| formula | symmetry | case | theory | result |
|---|---|---|---|---|
| SnGe2Te3(010) | Cm, #8 | t_film = 4.2 Å | GGA-PBEsol | mean NN distance 2.773 Å; extent of the slab's atomic coordinates along the surface normal 2.235 Å; shortest interatomic distance d_min 2.733 Å |
| B2 RuGa | - | neutral ruthenium monovacancy, 32-atom supercell, Ru-rich conditions | r²SCAN | E_f 0.6 eV |
| hcp Au(0001) | - | t_film = 7.2 Å | DFT-LDA | near-Fermi-level density of states (DOS, window half-width ≈ 0.2 eV) 0.326 states/eV per atom |
| TaNbN2 | P-3m1 | neutral Ta vacancy, 32-atom cell | GGA-PBEsol | average displacement of first-nearest-neighbor atoms away from the defect site 0.041 Å; largest atomic shift in the host crystal 0.073 Å |